rev-vdW-DF2//r2SCAN+rVV10 run on α-cristobalite SiO2(101) terminated by 4.9 non-geminal single silanol groups per nm², reaction O-Hf(NEt2)3* + H → O-Hf(NEt2)2* + HNEt2 (ligand's removal by a hydrogen atom; following O-H* + Hf(NEt2)4 → O-Hf(NEt2)3* + HNEt2; the grafted Hf is bonded to one O and one OH of the surface), 1.63 nm² simulation cell (remark: not checked against measurements) finished: reaction energy (from the separated reactants to the separated products) = -0.15 eV, reaction energy (from the separated reactants to the adsorbed products, before desorption) = -0.70 eV, desorption energy of the gaseous product = 0.55 eV